Task: estimate the r2SCAN result for Sc2SiO [R-3m].
Answer: ΔHf -1.81 eV per atom

Q: What does SevenNet-0 (machine-learned potential) give for orthorhombic Co7LiCu4 [Pmm2]?
A: The ΔHf is 0.09 eV per atom.

Task: estimate the DD-RSH-CAM result for tetragonal SrO2 [I4/mmm].
Answer: theoretical energy band gap 6.64 eV

Q: What does CHGNet 0.3.0 (machine-learned potential) give for monoclinic Ge3Si [P21/m] (biaxial ε∥ = -1%, (001) plane)?
A: The minimum optical phonon frequency ω_min at the Γ point (imaginary modes negative) is 37.84 cm⁻¹.

Task: estimate the r2SCAN result for rhombohedral PdAu6 [R-3m].
Answer: ΔHf -0.03 eV per atom

Q: What does optB86b-vdW give for tetragonal V7Ir [I4/mmm]?
A: The density of states within about 0.2 eV of the Fermi energy is 0.887 states/eV per atom.

Q: What does r²SCAN+D4 give for orthorhombic CBr4N2S3 [Pna21] (external pressure of 1 GPa) (remark: doubtful)?
A: The directional harmonic mean hole mass ⟨1/mh*⟩⁻¹ is 2.596 m_e.

Task: estimate the rigid-ion Morse (force field) result for tetragonal SrAl2SnO6 [P4/mmm].
Answer: Voigt–Reuss–Hill shear modulus 72.53 GPa, Young's modulus (Voigt–Reuss–Hill average) 193.7 GPa, elastic stiffness coefficient c11 238.9 GPa, elastic stiffness coefficient c12 206.3 GPa, elastic stiffness coefficient c13 137.7 GPa and elastic stiffness coefficient c33 320.4 GPa